Calculated properties

marcasite-type FeSe2, ε_biax = +1% in the (010) plane by PBEsol+DMFT => largest local d moment surviving at long times in the paramagnet 0.083 μB, max. instantaneous d moment 1.518 μB
Ti2Si [P-62m] by PBEsol+DMFT => largest local d moment surviving at long times in the paramagnet 0.121 μB, max. instantaneous d moment 1.647 μB, ratio of the quasiparticle effective mass to the band mass 1.189
Ti2AlN [P63/mmc] by PBEsol+DMFT => largest local d moment surviving at long times in the paramagnet 0.063 μB, max. instantaneous d moment 1.553 μB, ratio of the quasiparticle effective mass to the band mass 1.165
HfNb2WP4 [Pmm2] by PBEsol+DMFT => largest local d moment surviving at long times in the paramagnet 0.115 μB, max. instantaneous d moment 1.716 μB, ratio of the quasiparticle effective mass to the band mass 1.048